Calculations on a Cl atom (bonded to Mo, and to Al of the surface; one of 4 alike) of intact adsorbed MoCl5 on bare NiAl(110) (coverage 1.08 per nm²) with r²SCAN on r²SCAN+rVV10 geometries (remark: may be in another magnetic state) yield a Cl Bader charge (ground state) of -0.71 e, a Bader charge on Cl in the core-hole state, including the charge of the hole of -0.09 e and a gain in QTAIM electron population of the adsorbate due to the core hole (exaggerates the charge transfer) of 0.58. With r²SCAN on r²SCAN+rVV10 geometries, we obtain for a Cl atom (bonded to Mo, and to Hf of the surface; Cl-Mo 2.77 Å, Cl-surface Hf 2.56 Å) of intact adsorbed MoOCl4 on hydroxylated monoclinic HfO₂ (-111) facet with 2.3 terminal OH and 2.3 μ-OH groups per nm² (surface coverage 0.76 nm⁻²) (remark: partly dissociated, with a bond stretched by over 18%; a bond of the surface opens) a Cl Bader charge (ground state) of -0.68 e, a Bader charge on Cl in the core-hole state, including the charge of the hole of 0.03 e and a gain in QTAIM electron population of the adsorbate due to the core hole (exaggerates the charge transfer) of 0.19. With r²SCAN on r²SCAN+rVV10 geometries, we obtain for a Cl atom (in ClH2Si; bonded to Si, and to Ga of the surface) of reacted SiH2Cl2 (split into ClH2Si (on Ga and N) and Cl (on Ga)) on bare GaN(10-10) surface (surface coverage 1.01 nm⁻²) (remark: other products may be lower) a Cl Bader charge (ground state) of -0.71 e, a Bader charge on Cl in the core-hole state, including the charge of the hole of 0.00 e and a gain in QTAIM electron population of the adsorbate due to the core hole (exaggerates the charge transfer) of 0.22. Calculations on a Cl atom (bonded to Mo, and to Ru of the surface; one of 2 alike) of intact adsorbed MoCl5 on uncovered (0001) face of ruthenium (surface coverage 0.99 nm⁻²) with r²SCAN on r²SCAN+rVV10 geometries yield a Cl Bader charge (ground state) of -0.48 e, a Bader charge on Cl in the core-hole state, including the charge of the hole of -0.01 e and a gain in QTAIM electron population of the adsorbate due to the core hole (exaggerates the charge transfer) of 0.70. With r²SCAN on r²SCAN+rVV10 geometries, we obtain for a Cl atom (bonded to Si of the surface) of reacted ClF3 (split into Cl (on Si) and 3 × F (on Si)) on clean NiSi(010) (Pnma setting, b the shortest axis) (surface coverage 0.89 nm⁻²) (remark: the thin slab distorts; the surface is metastable, as it has a lower form; other products may be lower) a Cl Bader charge (ground state) of -0.72 e, a Bader charge on Cl in the core-hole state, including the charge of the hole of -0.05 e and a gain in QTAIM electron population of the adsorbate due to the core hole (exaggerates the charge transfer) of 0.38. With r²SCAN on r²SCAN+rVV10 geometries, we obtain for a Cl atom (in Cl3Si; bonded to Si; one of 2 alike) of reacted SiCl4 (split into Cl3Si (on Al and O) and Cl (on Al)) on bare α-Al2O3(0001) (coverage 0.73 per nm²) (remark: other products may be lower) a Cl Bader charge (ground state) of -0.70 e, a Bader charge on Cl in the core-hole state, including the charge of the hole of 0.05 e, a gain in QTAIM electron population of the adsorbate due to the core hole (exaggerates the charge transfer) of 0.13 and a range (max − min) of Cl 2p3/2 shifts over like atoms in the initial-state approximation of 0.13 eV. Calculations on a Cl atom (bonded to Ti of the surface) of reacted SiMe3Cl (split into C3H9Si (on O) and Cl (on Ti)) on pristine anatase TiO₂(101) (surface coverage 0.86 nm⁻²) with r²SCAN on r²SCAN+rVV10 geometries (remark: other products may be lower) yield a Cl Bader charge (ground state) of -0.56 e, a Bader charge on Cl in the core-hole state, including the charge of the hole of 0.09 e and a gain in QTAIM electron population of the adsorbate due to the core hole (exaggerates the charge transfer) of 0.33. With r²SCAN on r²SCAN+rVV10 geometries, we obtain for a Cl atom (bonded to 3 Co of the surface) of reacted MoO2Cl2 (split into ClMoO2 (on Co) and Cl (on Co)) on uncovered (0001) face of cobalt (surface coverage 1.19 nm⁻²) (remark: other products may be lower) a Cl Bader charge (ground state) of -0.53 e, a Bader charge on Cl in the core-hole state, including the charge of the hole of -0.03 e and a gain in QTAIM electron population of the adsorbate due to the core hole (exaggerates the charge transfer) of 0.60. With r²SCAN on r²SCAN+rVV10 geometries, we obtain for a Cl atom (in BCl2; bonded to B; one of 2 alike) of reacted BCl3 (split into BCl2 (on O) and Cl (on Si)) on F/a-SiO₂ at 4.1 F atoms nm⁻² (surface coverage 0.69 nm⁻²) (remark: one small patch, and a learned potential made the glass; the surface is metastable, as it has a lower form; other products may be lower) a Cl Bader charge (ground state) of -0.69 e, a Bader charge on Cl in the core-hole state, including the charge of the hole of 0.08 e, a gain in QTAIM electron population of the adsorbate due to the core hole (exaggerates the charge transfer) of 0.13 and a range (max − min) of Cl 2p3/2 shifts over like atoms in the initial-state approximation of 0.18 eV. With r²SCAN on r²SCAN+rVV10 geometries, we obtain for a Cl atom (in Cl3Ti; bonded to Ti) of the adsorbed product of the step TiCl4 → TiCl3* + Cl* on uncovered (111) face of rhodium (surface coverage 1.01 nm⁻²) (remark: the product may have lower forms) a Cl Bader charge (ground state) of -0.58 e, a Bader charge on Cl in the core-hole state, including the charge of the hole of 0.03 e and a gain in QTAIM electron population of the adsorbate due to the core hole (exaggerates the charge transfer) of 0.69. With r²SCAN on r²SCAN+rVV10 geometries, we obtain for a Cl atom (bonded to Si of the surface; one of 2 alike) of reacted Cl2 (split into 2 × Cl (on Si)) on 2×1-reconstructed Si(100) slab with both atoms of every dimer singly F-terminated (surface coverage 0.85 nm⁻²) (remark: other products may be lower) a Cl Bader charge (ground state) of -0.70 e, a Bader charge on Cl in the core-hole state, including the charge of the hole of 0.03 e, a gain in QTAIM electron population of the adsorbate due to the core hole (exaggerates the charge transfer) of 0.25 and a range (max − min) of Cl 2p3/2 shifts over like atoms in the initial-state approximation of 0.32 eV. Calculations on a Cl atom (bonded to S, and to Ru of the surface) of intact adsorbed SOCl2 on bare RuAl(110) surface (surface coverage 1.00 nm⁻²) with r²SCAN on r²SCAN+rVV10 geometries (remark: partly dissociated, with a bond stretched by over 18%; at best metastable, as a reacted form is lower) yield a Cl Bader charge (ground state) of -0.41 e, a Bader charge on Cl in the core-hole state, including the charge of the hole of 0.02 e and a gain in QTAIM electron population of the adsorbate due to the core hole (exaggerates the charge transfer) of 0.66.